DFT results

We ran r2SCAN+rVV10 on In₂MgS₄ (210) (Fd3̄m) and found that its surface energy γ is 0.72 J m⁻². We ran r2SCAN+rVV10 on perovskite SnCaO₃ and found that its magnetic moment is 0.00 μ_B/atom. When GaFe₄Mn (111̄) (P1̄) is calculated with r²SCAN, the surface energy γ is 2.13 J m⁻². We ran r2SCAN+rVV10 on beta-InSe (P6₃/mmc) and found that its G is 15 GPa and its Young modulus is 38 GPa. When Fe₁₂VO₃₂P₇ (P1) is calculated with r2SCAN+U, the E_f is -2.13 eV atom⁻¹. When ZnAl2SiN4 (Cm) is calculated with r²SCAN, the crystallographic density Dx is 4.08 g/cm³, the formation energy with respect to competing phases is 5 meV atom⁻¹ and the cohesive energy (E_coh) is 5.36 eV atom⁻¹. We ran r2SCAN+rVV10 on Ag₃Rb₂CsSb₂ (R3̄m) and found that its E_f is -0.41 eV atom⁻¹. We ran r2SCAN+rVV10 on BiSb(PO4)2 (Pm) and found that its E_f is -2.10 eV atom⁻¹. When Hf₅Sc₂RbN₈ (P6₃/mmc) is calculated with r²SCAN, the volume is 12.6 A^3/atom. As measured, WO3 (P21/c) has a smallest direct gap of 3.5 eV (direct optical gap, photoelectrochemical). When WO3 (Amm2) is calculated with HSE, the calculated minimum vertical gap between the valence and conduction bands is 3.94 eV. We ran r²SCAN on SnCo₄S₈ (F4̄3m) and found that its crystallographic density Dx is 4.39 g/cm³, its formation energy with respect to competing phases is 48 meV atom⁻¹ and its cohesive energy (E_coh) is 3.99 eV atom⁻¹. When InCu (Pnma) is calculated with r²SCAN, the magnetic moment is 0.00 μ_B/atom. We ran HSE06+D3 on HfLi₂Br₆ (P3̄1m) and found that its calculated Eg is 3.90 eV. When BaLaRuGeO (P4/nmm) is calculated with r²SCAN (remark: the magnetic order is undecided), the maximum local magnetic moment is 0.09 μB, the saturation magnetic polarisation Js is 0.05 T, the spin polarization ratio at the Fermi energy (absolute value) is 17 % and the FM stabilisation energy against the most favourable competing order is 3 meV per magnetic atom. We ran r²SCAN on full-Heusler AlTaFe₂ and found that its magnetic moment is 0.00 μ_B/atom. When the (11-20) surface of NaSnP (R3m) is calculated with r2SCAN+rVV10, the surface energy γ is 0.78 J m⁻². When Hg₅S₅O₄ (I4̄) is calculated with r2SCAN+rVV10, the crystallographic density Dx is 7.39 g/cm³ and the cohesive energy (E_coh) is 2.83 eV atom⁻¹. When Ga₅Fe (I4/mcm) is calculated with r²SCAN, the magnetic moment is 0.27 μ_B/atom. We ran r2SCAN, against HSE06's band edges on Ni at the Cu position in BeZn₄Cu₄Li₆Si₅S₂₀ (I4̄) and found that its donor transition level below the conduction band minimum is 2.60 eV, its acceptor ionization energy is 2.73 eV, its deepest defect level measured from the nearest band edge is 1.00 eV, its E_peak of the acceptor emission is 2.33 eV and its classical carrier capture barrier ΔEb is 4.99 eV. We ran r²SCAN on Pt₇W (Fm3̄m) and found that its magnetic moment is 0.00 μ_B/atom. When Rb₂Sr₂GeNb₂O₁₀ (Ccce) is calculated with r²SCAN, the weighted surface energy of the Wulff shape is 0.33 J m⁻², the Wulff area ratio A_{hkl}/A_total for the dominant form is 74 %, the flatness of the equilibrium crystal shape is 5.11 and the nanoparticle formation energy (size 5 nm) is -2.681 eV atom⁻¹. When Cu2SiO3 (Pnma) is calculated with r²SCAN, the magnetic moment is 0.00 μ_B/atom. We ran r²SCAN on Cr₄Gd₄SiO₂₀ (C2/m) (remark: the magnetic order is undecided) and found that its maximum local magnetic moment is 6.89 μB, its saturation magnetic polarisation Js is 0.00 T and its FM stabilisation energy against the most favourable competing order is -1 meV per magnetic atom. When TaNF2 (P63/mmc) is calculated with r2SCAN+rVV10, the E_f is -2.31 eV atom⁻¹.